crystal, case, theory, "shortest interfacial Ni–Al bond, adsorbate Ni to surface Al [angstrom]", shortest bond from adsorbate Ni to surface Ni [angstrom], "shortest interfacial O–Al bond, adsorbate O to surface Al [angstrom]", length of the C–C bond in the adsorbed state [angstrom], nickel–oxygen bond length in the adsorbate [angstrom], carbon–oxygen bond length in the adsorbate [angstrom]
Ni(dmap) adsorbed on Al/Ni-terminated NiAl(110) precovered with 5.3 Al(CH3) per nm², "0.94 nm² cell, dmap: 1-dimethylamino-2-propoxide", rev-vdW-DF2, 2.42, 2.45, 1.85, 1.52, 2.10, 1.42